First-principles data

trigonal HgAu2ZnGa (No. 156) by BEEF-vdW → ΔH_f -0.02 eV per atom
rhombohedral Ta2W4Mo (No. 166) by PBEsol → mean atomic volume 16.1 Å^3/atom
tetragonal Ni8Al3C (No. 89) by LDA → density of states within about 0.4 eV of the Fermi energy 0.676 states/eV per atom
monoclinic KLiSnS2 (No. 12) by optB88-vdW → ΔH_f -1.13 eV per atom
rhombohedral AuCrSe2 (No. 160) by PET-OMat-S (machine-learned potential) → mean atomic volume 21.4 Å^3/atom
trigonal Sr2SCl2 (No. 164) by optB88-vdW (remark: doubtful: it relaxed to a cell whose proportions differ from the given one's by over 8%) → min. optical phonon freq. at Γ (imag. as negative) 84.58 cm-1
NbSiSb (P4/nmm) by HSE06 → density of states within about 0.2 eV of the Fermi energy 0.139 states/eV per atom, arithmetic mean of the Voigt and Reuss shear moduli 116.8 GPa, aggregate Young's modulus Y (VRH) 278.8 GPa, c11 285.0 GPa, c12 83.33 GPa, c13 82.56 GPa
hexagonal AgMgZn4 (No. 174) by r²SCAN (remark: doubtful: the cell and its end members may not have kept one structure) → energy relative to the composition-weighted average of AgZn5 and AgMg5 in their P-62m forms -25.14 meV per atom